* clean (111) surface of copper, O atom (bonded to H and P; one of 2 alike) of intact adsorbed BuPO3H2, adsorption density 0.67 nm⁻²: r2SCAN ΔSCF on r2SCAN+rVV10 geometries (remark: its lab check passed, but had no case like this) core-level O 1s binding energy (from the Fermi level, calibrated to one measured line) 533.04 eV